DFT results

| Formula | Space group | Method | Result | experimental value |
|---|---|---|---|---|
| U6Co6Ni3B4 | No. 191 | r²SCAN | net magnetic moment 0.27 μB per atom | - |
| Ba2Ce2Th3O11 | No. 166 | GGA-PBEsol | energy to lift an f electron into the empty bands, in the Hubbard-I limit 3.0 eV | - |
| O3-LiMoO2 | - | r²SCAN | net magnetic moment 0.00 μB per atom | - |
| AuCl | Ibam | r2SCAN+rVV10 | volume 24.4 Å³ per atom | - |
| Li4MnH6 | Im-3m | HSE | theoretical least direct gap 2.76 eV | - |
| bismuth tungstate | No. 41 | r2SCAN+rVV10 | net magnetic moment 0.00 μB per atom | - |
| double perovskite Cs2AgAsBr6 | - | HSE | theoretical band gap 1.47 eV | - |
| GdPt5 | No. 191 | GGA-PBE | largest atomic moment 6.91 μB; magnetisation 0.73 T; size of the spin polarisation at Fermi level 2 %; lead of parallel spins over the best other order 2 meV per magnetic atom | - |
| VMnRhGa | No. 119 | r²SCAN | formation energy -0.43 eV per atom | - |
| CaZn2N2 | No. 164 | HSE06, on r2SCAN's cells | HSE06 gap's change for 1% of stretch in the plane -40 meV | - |
| Ni3Al3Si4 | No. 229 | GGA-PBE | net magnetic moment 0.00 μB per atom | - |
| RhPSe | Pca21 | r²SCAN | density 7.13 g/cm³; energy above competing phases -128 meV/atom; cohesive energy 4.54 eV/atom | RhPSe (pyrite type, P213): density 7.26 g/cm³ (298 K, ordered, X-ray density) |